We ran r2SCAN on Ag3PO4 (space group C2/c) and found that its shear modulus is 12.9 GPa, its Young's modulus is 36.9 GPa, its Poisson ratio is 0.43, its density is 6.28 g/cm³, its hydrostatic bulk modulus is 78.7 GPa and its universal anisotropy index is 1.4. Measurements on Ag3PO4 (P-43n) find a density of 6.37 g/cm³.
We ran r2SCAN on Mg6InSn (space group P4/mmm) and found that its shear modulus is 25.7 GPa, its Young's modulus is 65.1 GPa, its Poisson ratio is 0.27, its density is 3.55 g/cm³, its hydrostatic bulk modulus is 46.4 GPa and its universal anisotropy index is 0.03.
When Ti4Cu2In5 (space group P2/m) is calculated with r2SCAN, the shear modulus is 61.5 GPa, the Young's modulus is 153 GPa, the Poisson ratio is 0.24, the density is 7.35 g/cm³, the hydrostatic bulk modulus is 99.4 GPa and the universal anisotropy index is 0.18.
When SnGeTe3 (space group P-31m) is calculated with r²SCAN+rVV10, the shear modulus is 11.8 GPa, the Young's modulus is 31.2 GPa, the Poisson ratio is 0.32, the density is 6.00 g/cm³, the hydrostatic bulk modulus is 26.6 GPa and the universal anisotropy index is 1.9.
When V5Te8 (space group C2/m) is calculated with r²SCAN+rVV10, the shear modulus is 34.7 GPa, the Young's modulus is 85.7 GPa, the Poisson ratio is 0.24, the density is 6.57 g/cm³, the hydrostatic bulk modulus is 53.5 GPa and the universal anisotropy index is 0.40.
When La2PdAl10 (space group I4/mmm) is calculated with r2SCAN, the shear modulus is 47.9 GPa, the Young's modulus is 120 GPa, the Poisson ratio is 0.25, the density is 4.13 g/cm³, the hydrostatic bulk modulus is 80.8 GPa and the universal anisotropy index is 0.06.
We ran r2SCAN on Ca4Mg4Fe3H22 (space group P-43m) and found that its shear modulus is 47.8 GPa, its Young's modulus is 116 GPa, its Poisson ratio is 0.21, its density is 2.54 g/cm³, its hydrostatic bulk modulus is 65.9 GPa and its universal anisotropy index is 0.01.
We ran r2SCAN on Ru4Al3P (space group Pmmm) and found that its shear modulus is 125 GPa, its Young's modulus is 319 GPa, its Poisson ratio is 0.27, its density is 8.30 g/cm³, its hydrostatic bulk modulus is 231 GPa and its universal anisotropy index is 0.07.
When BaSb2F12 (space group P-1) is calculated with r²SCAN+rVV10, the shear modulus is 17.3 GPa, the Young's modulus is 42.9 GPa, the Poisson ratio is 0.24, the density is 4.86 g/cm³, the hydrostatic bulk modulus is 27.5 GPa and the universal anisotropy index is 0.81.
When CaPt2Ga2 (space group P4/nmm) is calculated with r2SCAN, the shear modulus is 32.0 GPa, the Young's modulus is 88.1 GPa, the Poisson ratio is 0.38, the density is 10.2 g/cm³, the hydrostatic bulk modulus is 118 GPa and the universal anisotropy index is 0.67.
We ran r2SCAN on Cs7Au5O2 (space group Immm) and found that its shear modulus is 8.2 GPa, its Young's modulus is 21.2 GPa, its Poisson ratio is 0.28, its density is 6.44 g/cm³, its hydrostatic bulk modulus is 16.0 GPa and its universal anisotropy index is 0.71.
When Co5Ni3 (space group I-4m2) is calculated with r2SCAN, the shear modulus is 103 GPa, the Young's modulus is 267 GPa, the Poisson ratio is 0.30, the density is 9.18 g/cm³, the hydrostatic bulk modulus is 220 GPa and the universal anisotropy index is 1.7.